clean Si(001)-2×1, band of the twist of SiH2 bonded to C and Si (mixed with the antisymmetric Si-C stretch of C bonded to four Si; one mode per cell) at the reacting site after the step Si2H6(g) → Si2H5* + H* (at the two atoms of one dimer (bare Si and bare C)), 2.4 nm² cell by r²SCAN+rVV10 (remark: the product may have lower forms) → share of the named motion in the band 52 %
a-SiO2 (4.1 OH/nm²), band of the bend of OH bonded to Si (mixed with the motion of the slab's own bonds; the lower in wavenumber of 2 such; one mode per cell) at the reacting site before the step O-H* + Si2Cl6 → O-Si(SiCl3)Cl2* + HCl (SiCl3 = trichlorosilyl), 1.5 nm² cell by r²SCAN+rVV10 (remark: one small patch, and a learned potential made the glass; less sure, as it couples to atoms that were held) → share of the named motion in the band 70 %
bare Ir(111), band of the antisymmetric deformation of CH3 bonded to Ir (mixed with the antisymmetric deformation of CH3 bonded to Pt; 2 modes per cell) at the reacting site after the step Pt(MeCp)Me3 → Pt(MeCp)Me2* + Me*, 1.0 nm² cell by r²SCAN+rVV10 (remark: other bonds also changed, which the equation doesn't show; the product may have lower forms) → share of the named motion in the band 64 %
β-Si3N4(0001) functionalized with NH2 at 6.0/nm² and NH at 6.0/nm², band of the bend of NH bonded to two Si (mixed with the bend of CH bonded to two C and Ru; 2 modes per cell) at the reacting site after the step N-H* + Ru(EtCp)(dmpd) → N-Ru(EtCp)* + Hdmpd (dmpd = 2,4-dimethylpentadienyl), 1.5 nm² cell by r²SCAN+rVV10 (remark: the product may have lower forms) → share of the named motion in the band 41 %
clean (110) surface of molybdenum, band of the in-plane vibration of H bonded to three Mo (mixed with the up-and-down vibration of H bonded to three Mo; the lower in wavenumber of 2 such; one mode per cell) at the reacting site after the step AlHMe2 → AlMe2* + H*, 1.1 nm² cell by r²SCAN+rVV10 (remark: the product may have lower forms) → share of the named motion in the band 63 %
Ru(0001), with a quarter layer of O in hcp hollows (2×2), band of the umbrella of CH3 bonded to C (mixed with the scissor of CH2 bonded to C and two Ru; 2 modes per cell) at the reacting site after the step ZnEt2 → ZnEt* + Et*, 1.0 nm² cell by r²SCAN+rVV10 (remark: the product may have lower forms) → share of the named motion in the band 67 %
α-Al2O3(0001) (hydroxylated, bridging OH: 15.3 nm⁻²), band of the antisymmetric deformation of CH3 bonded to C (mixed with the scissor of CH2 bonded to C and Ru; C-C stretch of C bonded to three C and Ru; 6 modes per cell) at the reacting site after the step Ru(dmbd)(CO)3 → Ru(dmbd)(CO)2* + CO (dmbd = 2,3-dimethylbutadiene), 1.4 nm² cell by r²SCAN+rVV10 (remark: the product may have lower forms) → share of the named motion in the band 57 %